At the RPBE level, O diffusion in bulk Cu (remark: the same calculation in r2SCAN missed its lab check) shows an E(substitutional O) − E(most stable O state there) of 0.21 eV and an interstitial oxygen energy relative to the most stable oxygen state there of 0.00 eV.